formula, symmetry, system, functional, remark, result
cubic rubidium chromium hydride (Rb3CrH6), "Fm-3m, cubic", -, r2SCAN+rVV10, doubtful: it includes the strain energy of another functional's geometry, ΔEf -0.30 eV/atom
tetragonal strontium calcium cobalt nitride (SrCaCo4N4), "I422, tetragonal", -, DFT-r2SCAN, -, D_calc 4.847 g/cm³; mean nearest-neighbour distance 1.977 Å; cell length a 5.986 Å; unit cell dimension c 8.021 Å; mean bond length at the Sr site for 16-fold coordination 3.042 Å; mean bond length at the Ca site for 16-fold coordination 3.042 Å
orthorhombic Sc-Cu-Ga compound Sc3Cu2Ga3, "Cmcm, orthorhombic", "Lu_{Sc} (next to 4 Cu, 7 Ga and 4 Sc), 1 in 18", DFT-r2SCAN, -, cell length a 4.123 Å; unit cell dimension b 9.888 Å; unit cell dimension c 13.63 Å; mean distance between the dopant and its 15 nearest neighbours 3.120 Å; relative change in volume per atom 0.462 %
kotoite-type B2Co3O6, -, "Al_{Co} (site 1 of 2), 1 in 12", DFT-PBEsol, not the ground state, net μ_spin per cell 32 Bohr magnetons; maximum site-projected spin moment 2.534 Bohr magnetons
tetragonal AsIn4PSb2, "I-42m, tetragonal", "neutral V_{Sb}, 32-atom cell, from the pure elements", DFT-r2SCAN, doubtful, E_form 2.53 eV
monoclinic rubidium potassium silver arsenide (RbKAgAs), "P21/m, monoclinic", -, vdW-DF, -, average electron effective mass 0.30 m₀
YInSe3, R-3, "neutral In vacancy, 30-atom cell, from the pure elements", r2SCAN+D3(BJ), -, E_form 5.06 eV
trigonal AsHfSbZr, "P-3m1, trigonal", "neutral Sb_{i}, 32-atom cell, from the pure elements", DFT-r2SCAN, -, E_form 4.83 eV
orthorhombic silver tantalum sulfide (AgTaS3), "Cmcm, orthorhombic", "Pt_{Ag}, 1 in 6", DFT-PBEsol, -, substitutional energy 0.88 eV
trigonal CdMgSSe, "P3m1, trigonal", "Sb_{S} (site 3 of 3), 1 in 9", DFT-HSE06, -, calculated largest spacing between adjacent energy levels near the Fermi level 0.809 eV; calculated energy separation between the highest filled and lowest empty states 0.809 eV; net μ_spin per cell 1 Bohr magnetons; maximum site-projected spin moment 0.329 Bohr magnetons
Sr-Al compound SrAl, -, "(11-20) film, about 9 Å thick, with In for the outermost Al", DFT-r2SCAN, -, DOS near EF (about ±0.2 eV) 1.000 states/eV per atom
orthorhombic Cu3La4O4S4, "Fmm2, orthorhombic", "neutral V_{Cu} (site 2 of 2), 30-atom cell", r2SCAN+rVV10, -, DOS near EF (about ±0.4 eV) 0.461 states/eV per atom
tetragonal AsLaNRu, "P4/nmm, tetragonal", "(100)-oriented surface, 6.1 Å film", HSEsol, -, calculated VBM–CBM gap 0.00 eV
tetragonal potassium magnesium tin telluride (K2MgSnTe4), "I-42m, tetragonal", -, DFT-PBEsol, without LO-TO splitting, maximum zone-center phonon frequency (no LO-TO splitting) 248 cm-1
monoclinic lanthanum copper silicide (La2CuSi2), "C2/m, monoclinic", "(010)-oriented surface, 4.2 Å film", DFT-PBEsol, -, E_vac − EF 2.66 eV
orthorhombic Cr-Rh-Pt compound Cr6Rh5Pt, "Immm, orthorhombic", "(001)-oriented surface, 11.2 Å film", DFT-r2SCAN, -, net magnetic moment μ 1.47 μ_B/atom